Computed values

r2SCAN+rVV10 gives benzotriazole adsorbed on α-quartz SiO2(0001) with 9.7 geminal silanols per nm² (coverage 0.70 per nm², intact) a shortest hydrogen bond (O-H···N, from the surface's H to the acceptor) of 1.79 Å and a largest change in N-N bond length on adsorption of -0.021 Å.